Computed values

[HSE06 ΔSCF on r2SCAN+rVV10 geometries] bare β-Si3N4(0001), C atom (in C8H12Pt; bonded to 2 H and C, and to Si of the surface) of reacted Pt(MeCp)Me3 (split into C9H15Pt (on N and Si) and H (on N)), coverage 0.67 per nm² (remark: not checked against measurements; the surface is metastable, as it has a lower form; other products may be lower): core-level C 1s binding-energy shift (relative to C bonded to 3 H and C in gaseous Pt(MeCp)Me3) = -0.50 eV
[r2SCAN+rVV10] Cl-terminated Si(100)-(2×1), one Cl per dimer atom, etch step (*O)(*Si)(*SiCl)SiCl + Cl(g) → (*O)(*SiCl)SiCl2 + *Si• (Cl• breaking the Si-Si back bond; O inserted in one of its back bonds), cell area 1.18 nm²: length of the newly formed Si-Cl bond in the product = 2.04 Å
[r2SCAN+rVV10 on rescaled r2SCAN geometries] cubic CoSi (P2_13, no. 198), interstitial P diffusion, at the energy minimum P displaces one Si atom and sits on its lattice site (remark: not checked against measurements; the barrier for three-dimensional diffusion is at rougher settings; one hop wasn't confirmed by a DFT saddle, so a barrier may be higher; reaching this path from the most stable site may cost more): migration barrier for 3D diffusion without ZPE correction = 0.86 eV, migration energy Em for three-dimensional diffusion including r2SCAN ZPE = 0.85 eV
[DFT-r2SCAN] amorphous oxide with a metal composition of In:Ga:Zn = 2:1:3, In atom (bonded to 6 O; 2.67 Å from the defect) at interstitial H (charge +1; as a hydroxyl; nearest metals Zn at 2.4 Å, Ga at 2.4 Å, In at 2.4 Å, Zn at 2.6 Å and In at 2.7 Å) (remark: such values missed their lab check, which had only other elements; a learned potential made the glass; includes a lasting rearrangement of the glass): ¹¹⁵In quadrupolar coupling constant C_Q = 222 MHz, quadrupole asymmetry parameter η = 0.29
[r2SCAN on HSE06 geometries] 4H-SiC (P6_3mc, no. 186), C vacancy neighboring a Sc atom occupying a Si lattice site (V_C–Sc_Si), 4H polytype, charge 0, spin 1/2, on the hexagonal site of C and the quasi-cubic site of Si, about Cs symmetry, nucleus: Si with 4 C at 1.88 to 1.89 Å, 3.01 Å from the atom with the most spin, mean of 2 alike (remark: the isotropic part lacks core polarization): isotropic part of the ²⁹Si hyperfine tensor = -16.9 MHz, anisotropic ²⁹Si hyperfine constant b (A∥ = a + 2b) = -1.79 MHz
[RPBE ΔSCF on r2SCAN+rVV10 geometries] H/Ru(0001) (1 ML, fcc hollow), surface Ru atom (bonded to 2 H and 9 Ru; level with the adsorbate-free surface's top heavy atom; one of 3 alike) beside reacted Hf(NEtMe)4 (turned into C12H33HfN4 (with H from the slab, with no bond to the surface)), areal coverage of 0.63 per square nanometer (remark: its lab check passed, but had no case like this; other products may be lower): Ru 3d5/2 core-level binding energy relative to EF (calibrated against one experimental peak) = 279.73 eV, binding energy offset of the ruthenium 3d5/2 photoemission peak from the substrate's own peak = -0.26 eV
[r2SCAN molecular dynamics] bare VN(100), recoil ejection of V from the surface, kick along the outward normal to the V atom, which has 5 V-N bonds to the surface and lies 0.33 Å below the highest atom, 0.67 nm² cell at 0 K, one trajectory after a recoil of 8.125 eV: restoring force F acting on the recoiling V atom at 110.62 fs = 0.58 eV/Å, restoring force F acting on the recoiling V atom at 141.49 fs = 0.42 eV/Å
[transition-state theory on ωB97M-V//r2SCAN+rVV10] bare A face of InP(111) reconstructed with 2×2 periodicity, reaction H2O(g) → OH* + H* (dissociative adsorption; OH goes to the In atom and H to the P atom) at two bonded surface atoms (bare In and bare P), surface supercell of 1.80 nm² (remark: r2SCAN+rVV10 missed its lab check on barriers): log10 of the reaction rate per free site in s⁻¹ from the gas at 1 Torr and 400 °C = -2.5, log10 of the reaction rate per free site in s⁻¹ from the gas at 1 Torr and 550 °C = -1.5, log10 of the reaction rate per free site in s⁻¹ from the gas at 1 Torr and 700 °C = -0.8, log k (base 10, s⁻¹) referenced to the adsorbed state, T = 400 °C = 3.5, log k (base 10, s⁻¹) referenced to the adsorbed state, T = 550 °C = 5.1, log k (base 10, s⁻¹) referenced to the adsorbed state, T = 700 °C = 6.2